Cr3 S1 Ti3 [#8], biaxially strained by +2.4% in the (010) plane by DFT (LDA) => volume 13.5 Å³/atom
HfVO4 [I-4m2], spins alternating (110) planes by DFT-PBEsol (remark: doubtful) => density of states within about 0.4 eV of the Fermi level 0.509 states/eV per atom
zinc blende SiGe [#216] by DFT (LDA) => theoretical smallest direct gap 1.675 eV
Ge1 Mg2 O6 Ti1 [#146] by DFT-PBE => volume 10.5 Å³/atom